When hexagonal TaSi2(10-10) on top of cubic SrTiO3(110) is calculated with r2SCAN+rVV10 with HSE06 band edges (remark: this method failed a lab check: a barrier's change between two metals on one substrate), the electron barrier is 0.10 eV and the hole barrier is 3.24 eV.

When an orthorhombic YGe(010)/orthorhombic LaYO3(100) junction is calculated with r2SCAN+rVV10 (remark: this method failed a lab check: work of separation), the work of separation is 1.39 J/m².

When a C49 ZrSi2(001)/tetragonal NbPd3(101) junction is calculated with r2SCAN+rVV10, the work of separation is 3.69 J/m², the shortest distance across is 2.26 Å and the contact potential is -0.31 eV.

We ran r2SCAN+rVV10 with HSE06 band edges on Fm-3m LaN(100) on F-43m AlSb(110) and found that its valence offset (film less substrate) is -0.32 eV and its conduction offset (film less substrate) is -1.23 eV.

We ran a dielectric-dependent hybrid + SOC on PbZr0.5Ti0.5O3/SrHfO3 on SrHfO3(001) and found that its hole barrier from the first layer into the second is 1.262 eV, its calculated first layer's gap is 3.163 eV and its calculated second layer's gap is 6.437 eV.

We ran r2SCAN meta-GGA on Zr2Cu on AlGaN2(10-10) and found that its interface energy is -1.78 J/m².

When the tetragonal ZnSnP2(110)/tetragonal AlInAs2(100) [zincblende (110)] heterojunction is calculated with r2SCAN+rVV10 with dielectric-dependent hybrid r2SCAN band edges (remark: not checked against measurements), the valence offset (film less substrate) is -0.11 eV and the conduction offset (film less substrate) is 0.08 eV.

When a hexagonal MoS2(0001)/GaSe(0001) (P63/mmc) junction is calculated with r2SCAN+rVV10, the work of separation is 0.25 J/m², the shortest distance across is 3.54 Å and the interface dipole is 0.09 eV.